First-principles data

## the reaction HCl* + O* → OH* + Cl* on Al/Ni-terminated NiAl(110)
harmonic transition-state theory on rev-vdW-DF2 results
remark: this method missed its lab check on barriers; a lower minimum lies just before the saddle
log10 of the forward rate constant in s⁻¹ (200 °C, per site at unit coverages): 12.5
log10 of the forward rate constant in s⁻¹ (300 °C, per site at unit coverages): 12.3
log10 of the forward rate constant in s⁻¹ (400 °C, per site at unit coverages): 12.1

## surface decomposition of SiBr2I2* to SiBr2I* + I* on the Si termination of tetragonal-phase MoSi2(112)
harmonic transition-state theory on rev-vdW-DF2 results
remark: this method missed its lab check on barriers; an adsorbate has partly split
log10 of the forward rate constant in s⁻¹ (200 °C): 6.5
log10 of the forward rate constant in s⁻¹ (300 °C): 7.5
log10 of the forward rate constant in s⁻¹ (400 °C): 8.2

## the reaction Si3H8* + I* → SiH3SiH2SiH2* + HI* on Si-terminated TaSi2(10-12)
harmonic transition-state theory on rev-vdW-DF2 results
remark: this method missed its lab check on barriers; the surface itself rearranges; only an estimate, as no saddle converged
log10 of the forward rate constant in s⁻¹ (200 °C, per site at unit coverages): 2.7
log10 of the forward rate constant in s⁻¹ (300 °C, per site at unit coverages): 4.4
log10 of the forward rate constant in s⁻¹ (400 °C, per site at unit coverages): 5.5

## reaction Ti(cyclo[CCHCHCHCH])(N(CH3)2)3* → Ti(N(CH3)2)3* + cyclo[CCHCHCHCH]* on N/Ti-terminated TiN(100)
harmonic transition-state theory on optB88-vdW//rev-vdW-DF2 results
remark: the same calculation in rev-vdW-DF2 missed its lab check on barriers; no saddle, and the path may rise further
log10 of the forward rate constant in s⁻¹ (200 °C): 3.9
log10 of the forward rate constant in s⁻¹ (300 °C): 5.4
log10 of the forward rate constant in s⁻¹ (400 °C): 6.5
log10 of the backward rate constant in s⁻¹ (300 °C, per site at unit coverages): 12.6

## scission of surface-bound CH2OH into surface-bound CH2 and OH on the Al/Co termination of CoAl(110)
harmonic transition-state theory on r²SCAN+rVV10//rev-vdW-DF2 results
remark: the same calculation in rev-vdW-DF2 missed its lab check on barriers; the slab's lower magnetic state isn't used
log10 of the forward rate constant in s⁻¹ (200 °C): 12.1
log10 of the forward rate constant in s⁻¹ (300 °C): 12.3
log10 of the forward rate constant in s⁻¹ (400 °C): 12.5
log10 of the backward rate constant in s⁻¹ (300 °C, per site at unit coverages): 0.5

## splitting of surface-bound Mo(NH3)F into surface-bound Mo(NH3) and one fluorine adatom on the (001) face of beta-Mo2N terminated by molybdenum and nitrogen
harmonic transition-state theory on r²SCAN+rVV10//rev-vdW-DF2 results
remark: the same calculation in rev-vdW-DF2 missed its lab check on barriers
log10 of the forward rate constant in s⁻¹ (200 °C): 5.9
log10 of the forward rate constant in s⁻¹ (300 °C): 7.0
log10 of the forward rate constant in s⁻¹ (400 °C): 7.7

## reaction Co(acac)3* → Co(acac)2* + acac* on Co/Si-terminated CoSi(100), acac: acetylacetonate
harmonic transition-state theory on r²SCAN+rVV10//rev-vdW-DF2 results
remark: the same calculation in rev-vdW-DF2 missed its lab check on barriers; the energy of spin polarization is rev-vdW-DF2's; may be too high, as its change with spin is borrowed; no saddle, and the path may rise further; the slab's lower magnetic state isn't used
log10 of the forward rate constant in s⁻¹ (200 °C): 1.0
log10 of the forward rate constant in s⁻¹ (300 °C): 3.2
log10 of the forward rate constant in s⁻¹ (400 °C): 4.8
log10 of the backward rate constant in s⁻¹ (300 °C, per site at unit coverages): -10.6
log10 of the reaction probability per collision from the gas (300 °C): 0.0

## the reaction Ir(CO)2* → Ir(CO)* + CO* on Al/Ir-terminated IrAl(110)
harmonic transition-state theory on RPBE//rev-vdW-DF2 results
remark: an earlier saddle may be higher
log10 of the forward rate constant in s⁻¹ (200 °C): 4.8
log10 of the forward rate constant in s⁻¹ (300 °C): 6.1
log10 of the forward rate constant in s⁻¹ (400 °C): 7.0
log10 of the backward rate constant in s⁻¹ (300 °C, per site at unit coverages): 6.5

## the reaction CHCHCHC* → CHCHC* + CH* on Ru(0001)
harmonic transition-state theory on optB88-vdW//rev-vdW-DF2 results
remark: the same calculation in rev-vdW-DF2 missed its lab check on barriers
log10 of the forward rate constant in s⁻¹ (200 °C): 4.3
log10 of the forward rate constant in s⁻¹ (300 °C): 5.8
log10 of the forward rate constant in s⁻¹ (400 °C): 6.9
log10 of the backward rate constant in s⁻¹ (300 °C, per site at unit coverages): 4.9

## bond scission in SiH2OCH3* to give CH3O* and SiH2* on ZrSi2(021) with Si termination (axis convention c < a < b)
harmonic transition-state theory on rev-vdW-DF2 results
remark: this method missed its lab check on barriers
log10 of the forward rate constant in s⁻¹ (200 °C): 5.5
log10 of the forward rate constant in s⁻¹ (300 °C): 6.7
log10 of the forward rate constant in s⁻¹ (400 °C): 7.6
log10 of the backward rate constant in s⁻¹ (300 °C, per site at unit coverages): 2.7

## H loss from cyclo[CH2CH2CH2CH2CH2CH]* to the surface, giving cyclo[CH2CH2CH2CH2CHCH]* + H*, on Co(0001)
harmonic transition-state theory on optB88-vdW//rev-vdW-DF2 results
remark: the same calculation in rev-vdW-DF2 missed its lab check on barriers
log10 of the forward rate constant in s⁻¹ (200 °C): 9.8
log10 of the forward rate constant in s⁻¹ (300 °C): 10.4
log10 of the forward rate constant in s⁻¹ (400 °C): 10.8
log10 of the backward rate constant in s⁻¹ (300 °C, per site at unit coverages): 6.8

## elementary step Al(CH3)2Cl* + * → Al(CH3)Cl* + CH3* on Mo(321)
harmonic transition-state theory on optB88-vdW//rev-vdW-DF2 results
remark: the same calculation in rev-vdW-DF2 missed its lab check on barriers; a lower path, on which other bonds change too, may exist; it probably has a faster way to split; further bonds break past the saddle
log10 of the forward rate constant in s⁻¹ (200 °C): 9.4
log10 of the forward rate constant in s⁻¹ (300 °C): 10.0
log10 of the forward rate constant in s⁻¹ (400 °C): 10.4
log10 of the backward rate constant in s⁻¹ (300 °C, per site at unit coverages): 4.8
log10 of the reaction probability per collision from the gas (300 °C): 0.0

## dissociation of adsorbed CH2CHNH2 into CHCHNH2* and H* on Si-terminated NiSi2(111)
harmonic transition-state theory on RPBE//rev-vdW-DF2 results
log10 of the forward rate constant in s⁻¹ (200 °C): 3.9
log10 of the forward rate constant in s⁻¹ (300 °C): 5.9
log10 of the forward rate constant in s⁻¹ (400 °C): 7.2
log10 of the backward rate constant in s⁻¹ (300 °C, per site at unit coverages): 2.4
log10 of the reaction probability per collision from the gas (300 °C): -11.2

## Al(N(CH3)2)3F* → Al(N(CH3)2)3* + F* on the Al/Rh-terminated RhAl(110) surface
harmonic transition-state theory on optB88-vdW//rev-vdW-DF2 results
remark: the same calculation in rev-vdW-DF2 missed its lab check on barriers
log10 of the forward rate constant in s⁻¹ (200 °C): 4.9
log10 of the forward rate constant in s⁻¹ (300 °C): 6.5
log10 of the forward rate constant in s⁻¹ (400 °C): 7.7
log10 of the backward rate constant in s⁻¹ (300 °C, per site at unit coverages): 6.8

## reaction CH3NC(CH3)NCH* + O* → CH3NC(CH3)NC* + OH* on the Ni(111) surface
harmonic transition-state theory on optB88-vdW//rev-vdW-DF2 results
remark: the same calculation in rev-vdW-DF2 missed its lab check on barriers
log10 of the forward rate constant in s⁻¹ (200 °C, per site at unit coverages): -0.2
log10 of the forward rate constant in s⁻¹ (300 °C, per site at unit coverages): 2.2
log10 of the forward rate constant in s⁻¹ (400 °C, per site at unit coverages): 3.9
log10 of the backward rate constant in s⁻¹ (300 °C, per site at unit coverages): 0.1

## elementary step CH2CHCHC* → CHCHCHC* + H* over the silicon-terminated (021) facet of C49-phase TiSi2 (axis convention a < c < b)
harmonic transition-state theory on RPBE//rev-vdW-DF2 results
log10 of the forward rate constant in s⁻¹ (200 °C): 4.1
log10 of the forward rate constant in s⁻¹ (300 °C): 5.7
log10 of the forward rate constant in s⁻¹ (400 °C): 6.8
log10 of the backward rate constant in s⁻¹ (300 °C, per site at unit coverages): 6.8